DFT results

compound; system; method; remark; result
low-density a-InGaZnO4 (ρ = 5.24 g/cm³); "O atom (bonded to 2 In, 1 Ga and 1 Zn; 2.85 Å from the defect) at an O vacancy holding one H (charge +1; as H on metal; the missing O was bonded to 2 Ga and 1 Zn; nearest metals Ga at 1.8 Å, Ga at 2.1 Å, Zn at 2.7 Å, In at 3.6 Å and In at 3.9 Å)"; r2SCAN meta-GGA; "such values missed their lab check; a learned potential made the glass"; "¹⁷O quadrupolar coupling constant C_Q 2.35 MHz; asymmetry parameter of the nuclear quadrupole interaction 0.66"
hydroxylated α-cristobalite SiO2(101) with 4.9 single silanols per nm²; "reaction Hf-O-H* + SiMe3(NMe2) → Hf-O-SiMe3* + HNMe2 (next cycle's ligand exchange; following O-H* + HfCl4 → O-HfCl3* + HCl and then O-HfCl3* + H2O → O-HfCl2(OH)* + HCl and then O-HfCl2(OH)* + H2O → O-HfCl(OH)2* + HCl and then O-HfCl(OH)2* + H2O → O-Hf(OH)3* + HCl; the grafted Hf is bonded to one O and one OH of the surface), 1.63 nm² surface cell"; r²SCAN+rVV10; -; d_Si-O (new bond, final state) 1.66 Å